First-principles data

Crystal	Case	Functional	Remark	Result
the reaction Mo((CH3)3CN)2Cl2* → Mo((CH3)3CN)Cl2* + (CH3)3CN* on Mo(110) precovered with 9.1 CO per nm²	1.75 nm² cell	r2SCAN+rVV10//rev-vdW-DF2	the same calculation in rev-vdW-DF2 missed its lab check on clean surfaces' barriers; the barrier may be far too high, as the path may not begin at the reactant's lowest pose; the surface itself rearranges; the layer rearranges into a higher form than its reference, and a lower one may exist; any barrier to entering the layer is left out; only an estimate, as no saddle converged	ETS relative to the gas-phase reactant -1.22 eV
CoSi₂(111) with an Si-Co-Si surface trilayer, originally bare, with an adsorbed I density of 0.9 atoms nm⁻²	reaction 1/2 I2(g) → I(surface), periodic surface cell, 1.10 nm² in area	RPBE//r2SCAN+rVV10	not checked against measurements	integral reaction energy at this coverage, averaged from zero coverage -1.01 eV
adsorbate-free InAs(110)	etch step *AsH + HF(g) → F (on 1 In) + *AsH-H (HF splitting its H-F bond; once the site has reacted with 1 HF), simulation box with 1.57 nm² in-plane area	rev-vdW-DF2//r2SCAN+rVV10	not checked against measurements; a higher saddle may lie on the way; the product is barely a minimum; the saddle covers only a later part of the step; the saddle covers only part of the step	reverse activation energy 0.03 eV
gas-phase dissociation Y(NH2)(OiPr)2 → Y(OiPr)2 + NH2	-	PBE0-D3(BJ)//ωB97X-D3(BJ)	not checked against measurements	0 K bond dissociation energy 3.85 eV